Crystal, Space group, System, Theory, Remark, Result
tetragonal PbTiO3, P4mm, "+2% biaxial strain in the (001) plane, other dimensions held", PBE, -, calculated smallest valence-to-conduction band gap at the same k-point 2.263 eV
Zn4Se3Te, P3m1, -, PBEsol, -, conduction-band effective mass 0.09 m₀
LuAgF4, R-3m, -, SevenNet-0 (machine-learned potential), -, enthalpy of formation -3.1 eV per atom
Bi2AlGaO6, R3, -, PBE, -, harmonic mean of the directional hole effective masses 1.718 m₀
TiSiC2, P3m1, "+2% biaxial strain parallel to (0001), zero out-of-plane strain", LDA, doubtful, average electronic part of the relative permittivity 12.87; static refractive index n(0) averaged over directions 3.587
ScIn2GaO6, R-3, "R-3 chemical order, 100% hetero-pairs", PBE, -, enthalpy of formation -2.1 eV per atom
Li3NbS2Te2, Cmm2, -, PBE, -, enthalpy of formation -0.9 eV per atom
CaMnF2I2, R-3m, on the lattice of CaHgF2I2, PBE, -, max. atomic spin moment ms 4.442 μ_B